MgF$_{2}$(101) [P4$_{2}$/mnm] grown on CoF$_{2}$(101) [P4$_{2}$/mnm] / r²SCAN+rVV10 with HSE06 band edges / valence offset (film less substrate): -3.06 eV / conduction offset (film less substrate): 1.60 eV
Fm-3m K2Se(110) on P41212 MgAs4(103) / r²SCAN+rVV10 / work of separation: 0.675 J/m² / shortest distance across: 2.45 Å / interface dipole: -2.26 eV
Os/InAlAs$_{2}$(110) / r²SCAN with HSE06 band edges (remark: this method failed a lab check: a barrier's change between two contacts on one III–V crystal; this method failed a lab check: a barrier's change between two nitrides or other such compounds on Si or Ge) / electron barrier: 0.0835 eV / hole barrier: 1.28 eV
orthorhombic divanadium carbide / r²SCAN / magnetic moment: 0.00 μB per atom
PdCoO$_{2}$(01$\bar{1}$5) [R$\bar{3}$m]/TiSi$_{2}$(010) [Fddd] stack / r²SCAN+rVV10 / work of separation: 3.54 J/m² / shortest distance across: 1.70 Å / contact potential: -0.0523 eV
Ti$_{3}$AlN(110) [Pm$\bar{3}$m]/Ca$_{2}$Nb$_{2}$O$_{7}$(110) [Fd$\bar{3}$m] stack / r²SCAN+rVV10 / shortest distance across: 1.82 Å / interface dipole: -0.219 eV
SrBi$_{2}$O$_{4}$(100) [C2/m]/InP(110) [F$\bar{4}$3m] stack / r²SCAN+rVV10 / work of separation: 0.643 J/m² / shortest distance across: 2.24 Å / interface dipole: -1.95 eV
Li$_{2}$AlF$_{5}$ [Cmcm] / r²SCAN / density: 2.63 g/cm³ / energy above competing phases: 19 meV/atom / cohesive energy: 4.92 eV/atom